DFT (r2SCAN) predicts that Pd4Au (C2/m) has a density of 13.39 g/cm³, a mean distance to the nearest neighbour of 2.767 Å, a lattice constant a of 4.841 Å, a lattice constant b of 2.795 Å, a lattice constant c of 11.53 Å and a β of the conventional cell of 98.02 °.
DFT (r2SCAN) predicts that MgTiRhAl (F-43m) has a mean electron effective mass of 1.38 m_e.
DFT (r2SCAN) gives AgCu2AsS4 (I-42m) a lattice constant a of 5.530 Å, a lattice constant c of 10.17 Å, a density of 4.676 g/cm³ and a mean distance to the nearest neighbour of 2.287 Å.
hybrid DFT (HSE06) gives B2 VRu ((111)-plane biaxial strain: -1%) a computed band gap of 0.0 eV. When unstrained VRu (CsCl type, Pm-3m) is measured, the band gap is 0 eV (a metal, no gap).
hybrid DFT (HSE06) gives KIrTe2 (P-3m1) (remark: without LO-TO splitting) a highest zone-center phonon frequency of 190 cm-1.
vdW-DF-cx gives K4HCl2Br (P2/m) a formation energy of -1.8 eV/atom.
RS-DDH predicts that zinc blende cadmium telluride (F-43m) (ε_[110] = +3%, uniaxial) has a computed band gap of 1.4 eV. Measurements on unstrained CdTe (F-43m) find a band gap of 1.45 eV (298 K).
r²SCAN+rVV10 gives Sc4TiVNi6 (C2/m) (external pressure of 10 GPa) a density of states within about 0.4 eV of the Fermi level of 0.726 states/eV per atom.
PET-OMat-S (machine-learned potential) gives BaCa2FeO5 (Immm) a shear modulus (Hill average) of 51.14 GPa, a Young's modulus (Hill average) of 131.5 GPa, a highest zone-centre vibration of the computed cell of 590.9 cm⁻¹, a Poisson's ratio (Hill average) of 0.285, a longitudinal speed of sound in a polycrystal of 6.038 km/s and a transverse speed of sound in a polycrystal of 3.309 km/s.
DFT-PBEsol gives Mg3BeSe4 (P-43m) a formation energy of -1.1 eV/atom.
DFT (LDA) predicts that VCo (Pm-3m) has a formation energy of -0.1 eV/atom.
SevenNet-0+D3(BJ) (machine-learned potential) gives YSeCl (F-43m) a bulk modulus of 76 GPa.
PET-MAD-S 1.6 (machine-learned potential) predicts that SrAl2Po4 (I422) has a formation energy of -0.7 eV/atom.
AM05 gives Fe2Cu3 (I4/mmm) a density of states within about 0.2 eV of the Fermi level of 0.787 states/eV per atom, a spin polarisation near the Fermi level of -57.81 % and a largest spin moment on one atom of 2.589 μB.
PET-OMAD-S+D3(BJ) (machine-learned potential) gives GaAl5N6 (P31m) an elastic constant C44 of 101.1 GPa, a Poisson's ratio (Hill average) of 0.260, a Vickers hardness (empirical estimate) of 17.14 GPa, a longitudinal speed of sound in a polycrystal of 9.565 km/s, a transverse speed of sound in a polycrystal of 5.444 km/s and an elastic Debye temperature of 824.6 K.
GW (G₀W₀@HSE06) predicts that Pb4O2SBr2 (C2/m) has a computed band gap of 2.9 eV.
BLYP predicts that LaPbSbO6 (P312) (at 10 GPa) (remark: without LO-TO splitting) has a highest zone-center phonon frequency of 649 cm-1.
SG4 gives Ca2MgO3 (P-3m1) an elastic constant C13 of 66.28 GPa, an elastic constant C33 of 249.6 GPa, an elastic constant C44 of 84.95 GPa, a Poisson's ratio (Hill average) of 0.235, a longitudinal speed of sound in a polycrystal of 8.151 km/s and a transverse speed of sound in a polycrystal of 4.797 km/s.
hybrid DFT (HSE06) gives gallium niobate (C2/m) ((010)-plane biaxial strain: +4.5%) a computed band gap of 5.4 eV.
DFT-PBEsol gives Cu2ZnPbS2Se2 (Fmm2) an elastic Debye temperature of 230.3 K.
DFT (r2SCAN) gives BeCdSe2 (I-42d) a volume of 22 Å³/atom.
hybrid DFT (HSE06) gives SrAuCuSi2 (F222) a volume of 19 Å³/atom.
DFT (r2SCAN) gives Ga2NP (P-4m2) a volume of 15 Å³/atom.
r²SCAN+SOC predicts that BaMg2Cu2 (I4/mmm) has a formation energy of 0.0 eV/atom.
SevenNet-0 (machine-learned potential) gives TaAlRu3 (Cmcm) a lowest optical phonon at the zone centre (negative if imaginary) of 22.10 cm⁻¹.
DFT-PBEsol predicts that K2GaF5 (P4/mmm) has a static dielectric constant of 8.
PBEsol+DMFT gives FeSeS (Pmn21) (+2.25% shear deformation between [010] and [001]) a largest lasting moment of a d shell in the paramagnet of 0.023 μB and a largest instantaneous moment of a d shell of 1.466 μB.
SevenNet-0 (machine-learned potential) predicts that ScIn2N3 (P-3m1) ((0001)-plane biaxial strain: -0.75%) has a volume of 12 Å³/atom.
DFT-PBEsol predicts that Cu2HgPbS2Se2 (Fmm2) (remark: without LO-TO splitting) has a highest zone-center phonon frequency of 286 cm-1.
DFT (r2SCAN) predicts that NaTbO2 (I41/amd) ((001)-plane biaxial strain: -0.5%) has a lowest optical phonon at the zone centre (negative if imaginary) of 73.22 cm⁻¹.
PET-OMat-S (machine-learned potential) gives InGa2P2As (I-4m2) (external pressure of 1.5 GPa) a volume of 23 Å³/atom.
DFT-PBEsol predicts that Ba2Sr2As2O (I4/mmm) has a computed band gap of 0.5 eV.